Simulation summary

| Formula | Space group | System | Method | Result |
|---|---|---|---|---|
| FeCuGe | Cmcm, #63 | - | r²SCAN | magnetic moment per atom 0.00 μ_B/atom |
| V4TaIr5 | P4/mmm | on the lattice of V4CrIr5 | TM | calculated E_gap 0.00 eV |